{"formula": "Ge substituting for one Ru atom at a depth of 4.2 Å in Ru/Si-terminated RuSi(110) (CsCl structure)", "xc": "rev-vdW-DF2", "vertical position of Ge above the clean surface's outermost atoms [Å]": -4.10, "off-site displacement of Ge [Å]": 0.15, "nearest-neighbor Ge–Si distance [Å]": 2.62, "nearest-neighbor Ge–Ru distance [Å]": 2.73, "net Bader charge of Ge [e]": 0.01, "largest host-lattice atomic displacement u_max [Å]": 0.20}
{"formula": "Ge in place of one Cu atom 2.5 Å below the Cu(110) surface", "xc": "rev-vdW-DF2", "vertical position of Ge above the clean surface's outermost atoms [Å]": -2.48, "off-site displacement of Ge [Å]": 0.01, "nearest-neighbor Ge–Cu distance [Å]": 2.54, "net Bader charge of Ge [e]": 0.06, "largest host-lattice atomic displacement u_max [Å]": 0.05}
{"formula": "C54-TiSi2(111) slab with one Ge atom substituted at the Ti site 1.8 Å below its Si-terminated surface", "case": "shortest axis a, longest axis c, germanium relaxes out of the lattice site", "xc": "rev-vdW-DF2", "remark": "the clean surface is partly reconstructed", "vertical position of Ge above the clean surface's outermost atoms [Å]": 0.55, "off-site displacement of Ge [Å]": 2.30, "nearest-neighbor Ge–Si distance [Å]": 2.66, "net Bader charge of Ge [e]": 0.10, "largest host-lattice atomic displacement u_max [Å]": 0.33}
{"formula": "substitutional Ge at a site 5.2 Å below the Rh(110) surface", "xc": "rev-vdW-DF2", "vertical position of Ge above the clean surface's outermost atoms [Å]": -5.25, "off-site displacement of Ge [Å]": 0.02, "nearest-neighbor Ge–Rh distance [Å]": 2.66, "net Bader charge of Ge [e]": 0.51, "largest host-lattice atomic displacement u_max [Å]": 0.02}
{"formula": "one germanium atom incorporated on the molybdenum sublattice of tetragonal MoSi2 at 5.0 Å below the silicon-terminated (112) face", "xc": "rev-vdW-DF2", "vertical position of Ge above the clean surface's outermost atoms [Å]": -4.81, "off-site displacement of Ge [Å]": 0.25, "nearest-neighbor Ge–Si distance [Å]": 2.61, "nearest-neighbor Ge–Mo distance [Å]": 3.02, "net Bader charge of Ge [e]": -0.08, "largest host-lattice atomic displacement u_max [Å]": 0.42}
{"formula": "Ge replacing one Ni atom at a depth of 3.8 Å in Ni-terminated δ-Ni2Si(100)", "case": "lattice parameters b < a < c, Ge moves off the lattice site on relaxation", "xc": "rev-vdW-DF2", "remark": "a host atom moved far off its site", "vertical position of Ge above the clean surface's outermost atoms [Å]": -1.75, "off-site displacement of Ge [Å]": 2.05, "nearest-neighbor Ge–Ni distance [Å]": 2.31, "nearest-neighbor Ge–Si distance [Å]": 2.49, "net Bader charge of Ge [e]": 0.15, "largest host-lattice atomic displacement u_max [Å]": 1.35}
{"formula": "substitutional Ge at a site 4.2 Å below the Ru(0001) surface", "xc": "rev-vdW-DF2", "vertical position of Ge above the clean surface's outermost atoms [Å]": -4.21, "off-site displacement of Ge [Å]": 0.02, "nearest-neighbor Ge–Ru distance [Å]": 2.67, "net Bader charge of Ge [e]": 0.19, "largest host-lattice atomic displacement u_max [Å]": 0.04}
{"formula": "substitutional Ge at a site 4.6 Å below the W(100) surface", "xc": "rev-vdW-DF2", "vertical position of Ge above the clean surface's outermost atoms [Å]": -4.65, "off-site displacement of Ge [Å]": 0.01, "nearest-neighbor Ge–W distance [Å]": 2.74, "net Bader charge of Ge [e]": -0.34, "largest host-lattice atomic displacement u_max [Å]": 0.04}
{"formula": "Ge in place of one N atom 0.8 Å below the N-terminated ε-TaN(10-11) surface", "case": "optimized geometry has Ge off its nominal site", "xc": "rev-vdW-DF2", "vertical position of Ge above the clean surface's outermost atoms [Å]": 0.51, "off-site displacement of Ge [Å]": 1.40, "nearest-neighbor Ge–N distance [Å]": 2.38, "nearest-neighbor Ge–Ta distance [Å]": 2.57, "net Bader charge of Ge [e]": -0.49, "largest host-lattice atomic displacement u_max [Å]": 0.19}
{"formula": "Ge in place of one Al atom in the top plane of the Al-terminated NiAl(100) surface", "xc": "rev-vdW-DF2", "vertical position of Ge above the clean surface's outermost atoms [Å]": 0.32, "off-site displacement of Ge [Å]": 0.32, "nearest-neighbor Ge–Ni distance [Å]": 2.63, "nearest-neighbor Ge–Al distance [Å]": 2.90, "net Bader charge of Ge [e]": -0.24, "largest host-lattice atomic displacement u_max [Å]": 0.03}
{"formula": "Si-terminated PtSi(011) slab with one Ge atom substituted for Si in its uppermost atomic plane", "case": "crystal axes b, a, c in order of increasing length", "xc": "rev-vdW-DF2", "vertical position of Ge above the clean surface's outermost atoms [Å]": 0.26, "off-site displacement of Ge [Å]": 0.26, "nearest-neighbor Ge–Pt distance [Å]": 2.61, "nearest-neighbor Ge–Si distance [Å]": 2.88, "net Bader charge of Ge [e]": 0.45, "largest host-lattice atomic displacement u_max [Å]": 0.06}
{"formula": "one germanium atom incorporated in MnP-type RhSi at the rhodium lattice site 0.8 Å below the (011) surface terminated by silicon", "case": "lattice parameters b < a < c, Ge moves off the lattice site on relaxation", "xc": "rev-vdW-DF2", "remark": "metastable, as the impurity lies lower away from the site", "vertical position of Ge above the clean surface's outermost atoms [Å]": 0.68, "off-site displacement of Ge [Å]": 1.52, "nearest-neighbor Ge–Si distance [Å]": 2.62, "nearest-neighbor Ge–Rh distance [Å]": 2.63, "net Bader charge of Ge [e]": 0.22, "largest host-lattice atomic displacement u_max [Å]": 0.29}